Calculated properties

O_3c vacancy with one Ge neighbor in ZrO₂ under Δμ(O) = −3 eV by our DFT code (r²SCAN, Freysoldt) => optical depth of the first electron 3.18 eV, correlation energy U -0.468 eV, binding energy 0.496 eV
Si-adjacent fourfold vacancy in the HfO₂ lattice at a Δμ(O) of −2 eV by VASP (PBEsol, Makov-Payne) => optical depth of the first electron 2.47 eV, correlation energy U -0.235 eV
F on a fourfold site next to Ti and Mg in Y₂O₃ at a relative chemical potential Δμ(O) of −4 eV by our DFT code (r²SCAN, Freysoldt) => optical depth of the first electron 2.47 eV